* aqueous cleavage of the Ge-O bond of Ge(GeH3)3-OGeH3 (a cluster model of germanium's native oxide) by OH⁻, 3 additional explicit H₂O, etchant at 1 mol L⁻¹, associative reaction path: ωB97M-V/C-PCM//B3LYP-D4 (remark: this method missed its lab check) G(reactant complex) − G(separated reactants) at 25 °C 37.5 kJ mol⁻¹, Gibbs free energy of the first transition state (Ge-O bond formation and H transfer) relative to the separated reactants at 25 °C 28.7 kJ mol⁻¹, ΔG of the adduct intermediate with respect to the separate reactants at 25 °C 27.9 kJ mol⁻¹, ΔG of the product complex vs. separated reactants (25 °C) 12.5 kJ mol⁻¹
* wurtzite GaN doped with 33.3% Lu on the cation sites, (0001) epitaxial film, 0% biaxial strain, alloy modeled by one Ga32Lu16N48 SQS: r2SCAN (remark: not checked against measurements) a lattice parameter 3.365 Å, lattice parameter c 5.280 Å
* Ir_2 adsorbed on a 2D h-BN monolayer, best structure from the search, no reaction with the substrate: HSE06+D3(BJ)//r2SCAN+rVV10 (remark: the same calculation in r2SCAN+rVV10 missed its lab check) −E_form per atom of the adsorbed cluster, relative to isolated adatoms (positive = stable) 1.54 eV, single-atom removal energy, referenced to an isolated adatom on the surface 3.08 eV, average binding energy per atom of the supported cluster, free-atom reference (positive = bound) 2.32 eV
* SiO2 on 4H-SiC(11-20), O vacancy (charge 0; 4.0 Å into the amorphous SiO2 from the interface; nearest its centre are Si at 1.3 Å, Si at 1.4 Å and O at 2.3 Å) in a stack: PBEsol on HSE06 geometries (remark: atoms' shifts narrowly missed their lab check; one small model of the interface) defect-induced initial-state O 1s core-level shift for one atom 3.9 Å from the defect center 0.02 eV, defect-induced initial-state Si 2p core-level shift for one atom 3.9 Å from the defect center -0.04 eV
* the gas-phase reaction GeCl3(NEt2) → GeCl3(NHEt) + C2H4: r2SCAN-D4//PBE0-D3(BJ) (remark: not checked against measurements) ΔH_298K for the reaction 78.8 kJ mol⁻¹
* O-precovered Ru(0001) (0.25 ML, hcp sites, 2×2), Cl atom (bonded to Si; one of 2 alike) of intact adsorbed Si(nPr)Cl3, adsorbed at a surface density of 0.99 × 10¹⁴ per cm²: r2SCAN on r2SCAN+rVV10 geometries (remark: at best metastable, as a reacted form is lower; the hole is probably overscreened in this small cell; a charge-transfer final state, so the main line may lie higher) q_Bader(Cl) with the core hole (hole charge included) -0.08 e, ΔN_Bader of the adsorbate (core-hole state minus ground state, overestimates charge transfer) 0.53
* gaseous MoO(SiCl3)Cl2: ωB97M-V//ωB97X-D3(BJ) ground-state spin multiplicity 2
* gas-phase protolysis WH2Cp2 + HCl → WHCp2Cl + H2: transition-state theory with Eckart tunneling on r2SCAN-D4//ωB97X-D3(BJ) (remark: the same calculation in ωB97M-V missed its lab check on rates) log10 of the high-pressure-limit rate constant (cm³ molecule⁻¹ s⁻¹) at 100 °C -27.9, log10 of the high-pressure-limit rate constant (cm³ molecule⁻¹ s⁻¹) at 200 °C -24.7, log10 of the high-pressure-limit rate constant (cm³ molecule⁻¹ s⁻¹) at 300 °C -22.5, log10 of the high-pressure-limit rate constant (cm³ molecule⁻¹ s⁻¹) at 400 °C -21.0
* Mo (space group Im-3m), Mg on Mo's site at the top of the slip by 1/2[11-1] on (112): r2SCAN Bader charge on Mg at the site closest to the fault plane 1.54 e, nearest-neighbour distance of Mg at the site closest to the fault plane 2.737 Å, Bader charge on Mg in the bulk-like region far from the fault 1.56 e, dNN(Mg) far from the fault 2.776 Å, V_rel (far from the fault) 0.8 Å^3
* free-standing ZrO2 slab (parent phase: polar orthorhombic Pca21, orientation: (101), cation layers: 8), ε_biaxial = -3%, bare slab, polar axis ∥ [001], +/− faces defined by as-cut P: r2SCAN on r2SCAN+rVV10 geometries (remark: not checked against measurements) total energy of the uncleaved crystal at matching strain relative to that of undeformed monoclinic bulk (space group P21/c) 137.6 meV per cation
* amorphous InGaZnO4 of low density (5.53 g/cm³), Zn atom (neighbours O at 1.89 and 1.98 Å; H at 1.69 and 1.73 Å; nearest metal Zn at 2.95 Å; 1.69 Å from the defect) at an O vacancy holding two H (charge 0; as two H on metals; the missing O was bonded to 1 Ga and 2 Zn; nearest metals Zn at 1.7 Å, Ga at 2.2 Å, Zn at 2.6 Å, Zn at 3.3 Å and Ga at 3.7 Å): r2SCAN ΔSCF (remark: not checked against measurements; a learned potential made the glass; includes a lasting rearrangement of the glass) Zn 2p XPS binding energy shift vs. the mean over Zn atoms in the defect-free film 0.08 eV
* θ-TaN (space group P-6m2), no grain boundaries, completely diffuse surface scattering, orientation average: PBEsol + a Boltzmann size-effect model (remark: not checked against measurements; its bulk resistivity comes from a calculation that missed its lab check) square-wire resistivity at 295 K and 5 nm linewidth 409 micro-ohm cm, square-wire resistivity at 295 K and 10 nm linewidth 224 micro-ohm cm, square-wire resistivity at 295 K and 20 nm linewidth 129 micro-ohm cm, square-wire resistivity at 295 K and 50 nm linewidth 69.7 micro-ohm cm